crystal & system & functional & remark & thermochemical threshold Eth(0 K) [eV] \\
\hline
appearance of F⁺ from gaseous C3F3 under electron impact (co-products: CFCCF + 2 e⁻) & parent molecule: trifluoropropargyl radical & B2GP-PLYP-D3(BJ)//ωB97X-D3(BJ) & not checked against measurements; a ground state's spin is unsure & 21.93 \\
the gas-phase dissociative ionization e⁻ + Ti(NMe2)(OH)2 → Ti(OH)2 + NMe2⁺ + 2 e⁻ & - & B2GP-PLYP-D3(BJ)//ωB97X-D3(BJ) & not checked against measurements; a ground state's spin is unsure; the ion is taken intact, though it has a lower isomer & 12.35 \\